Q: What does r2SCAN give for Pt5SnSb [P4/mmm]?
A: The lattice constant a is 4.006 Å and the lattice constant c is 7.676 Å.

Task: estimate the PBEsol result for the RuWV₄ (100) surface [#65] (slab thickness = 10.5 Å).
Answer: density of states within about 0.2 eV of the Fermi level 0.858 states/eV per atom